Computed values

GGA-PBEsol gives orthorhombic Ni$_2$MnGd$_2$ (Immm) a bulk modulus K of 90 GPa. GGA-PBEsol predicts that monoclinic PtCu$_2$Ni$_3$ (C2/m) has a bulk modulus K of 215 GPa. GGA-PBEsol gives AgReO4 (I-4) a bulk modulus K of 3 GPa. As measured, AgReO4 (I41/a) has a bulk modulus of 31 GPa. GGA-PBEsol predicts that RbNa2P (Pmmn) has a bulk modulus K of 17 GPa. SG4 predicts that tetragonal HfCdN$_2$ (I4$_1$/amd) has a bulk modulus K of 193 GPa. GGA-PBEsol predicts that hexagonal SnInHf$_4$N$_2$ (P$\bar{6}$m2) has a bulk modulus K of 160 GPa. SevenNet-0+D3(BJ) (machine-learned potential) predicts that tetragonal Cd$_3$PbSe$_4$ (I$\bar{4}$2m) has a bulk modulus K of 36 GPa. MACE-MPA-0+D3(BJ) (machine-learned potential) gives rhombohedral Ga$_2$Zn$_2$O$_5$ (R3m) a bulk modulus K of 164 GPa. MACE-MPA-0 (machine-learned potential) predicts that LaFeCoP2 (I-4m2) has a bulk modulus K of 128 GPa. GGA-PBEsol predicts that monoclinic Sr$_3$CaBa$_2$F$_6$ (C2/m) has a bulk modulus K of 39 GPa. GGA-PBEsol gives orthorhombic HfTi$_2$C$_3$ (Immm) a bulk modulus K of 257 GPa. SevenNet-l3i5+D3(BJ) (machine-learned potential) predicts that tetragonal ordered Sn$_{0.25}$Si$_{0.75}$O$_2$ (P$\bar{4}$) (remark: doubtful: the cell is unstable against strain in DFT) has a bulk modulus K of 23 GPa. PET-OMat-S (machine-learned potential) predicts that Mg3ZnSe2Te2 (R3m) has a bulk modulus K of 40 GPa. GGA-PBEsol gives Ta5WN6 (P-6) a bulk modulus K of 332 GPa. PET-OMat-S (machine-learned potential) gives monoclinic Al$_2$GaInSb$_2$As$_2$ (Cm) a bulk modulus K of 51 GPa. PET-OMAD-S (machine-learned potential) predicts that rhombohedral AlCdSbSe (R3m) has a bulk modulus K of 50 GPa.